Calculated properties

When GeRuY (space group #62) is calculated with r2SCAN meta-GGA, the energy of formation is -0.76 eV/atom.

We ran HSE06+D3 on Ga$_2$Se$_2$Te (space group #109) and found that its energy of formation is -0.59 eV/atom.